Simulation summary

- Bi1 S3 Sb3 Te3, neutral antimony-on-sulfur antisite defect (next to 2 Bi and 1 Sb) in a sheet, calculated in a cell of 20 atoms: PBE (remark: doubtful) work function Φ 5.0 eV
- Co1 Si1 V1 in F4̄3m, (110) slab, 7.7 Å slab: r²SCAN work function Φ 4.4 eV